Calculated properties

formula & space group & system & lab value & functional & result \\
\hline
Ga3InSe4 & Cm, monoclinic & ε_biax = -0.8% in the (100) plane & - & r²SCAN+D3(BJ) & lattice parameter a 16.55 Å; lattice constant b 3.784 Å; unit cell dimension c 6.570 Å; density 5.213 g/cc; average nearest-neighbor distance 2.467 Å; shortest center-to-vertex distance in the Ga coordination polyhedron 2.435 Å \\
AlNi3Li2O6 & C2, monoclinic & - & - & PBE+U & lattice parameter a 5.070 Å; lattice constant b 8.695 Å; unit cell dimension c 9.701 Å; conventional-cell β 99.60 degrees \\
antifluorite Ir2P & - & - & a = 5.543 Å (C1, powder, X-ray diffraction), density = 16.163 g/cm³ (x-ray) & DFT-PBE & lattice parameter a 5.589 Å; density 15.81 g/cc; average nearest-neighbor distance 2.420 Å \\
FePt & R-3m, rhombohedral & - & FePt (tetraferroplatinum, tetragonal, P4/mmm): density = 15.16 g/cm³ & DFT-PBEsol & lattice parameter a 2.687 Å; unit cell dimension c 12.96 Å; density 15.42 g/cc; average nearest-neighbor distance 2.660 Å \\